Computed values

formula, system, method, remark, adsorption energy before reaction (negative if bound) [eV]
α-cristobalite SiO2 cut along the (101) plane and hydroxylated to 4.9 Q³ Si–OH groups per nm², "etch step (*O)3Zr(OH) + HCl(g) → (*O)3ZrCl + H2O(g) (HCl replacing OH; Zr in place of the reacting Si atom), in-plane cell area of 1.63 nm²", rev-vdW-DF2//r2SCAN+rVV10, not checked against measurements, -0.49